According to rev-vdW-DF2, the band of the Si-O stretch of OH bonded to Si (mixed with the motion of the slab's own bonds; bend of OH bonded to Si; the higher in wavenumber of 2 such; 8 modes per cell) at the reacting site before the step O-MoOCl3* + H → O-MoOCl2* + HCl (earlier: MoOCl4 binds at O-H and loses Cl as HCl) on hydroxylated α-cristobalite SiO2(101) (single silanols, 4.9 OH/nm²) (in-plane cell area of 1.6 nm²) (remark: such values missed their lab check in r2SCAN+rVV10) has a harmonic wavenumber (intensity-weighted mean) of 925 cm-1.